- Ta$_{3}$Br$_{6}$Cl$_{2}$, two-dimensional crystal: GGA-PBEsol (remark: doubtful: the cell and its end members may not have kept one structure) energy of mixing from Ta3Br8 and Ta3Cl8 as such sheets 13.89 meV/atom